Calculated properties

According to DFT-PBEsol, monoclinic HfO2, space group P21/c, with Ti substituted on 18.8% of the cation sublattice (zero pressure, one Hf26Ti6O64 SQS) (remark: not checked against measurements) has a mean electronic dielectric constant of 5.36.
According to DFT (LDA), monoclinic (P21/c) ZrO2 with Y on 6.25% of the cation sites, Ti on 3.12% of the cation sites and compensating vacancies on 1.56% of the O sites (stress-free, one quasi-random Zr29Y2TiO63 cell) has a mean static relative permittivity at constant strain of 19.4, a lowest principal static κ at fixed strain of 16.5, a middle eigenvalue of the static dielectric tensor at fixed strain of 19.9 and a maximum principal value of the clamped static dielectric tensor (constant strain) of 21.7.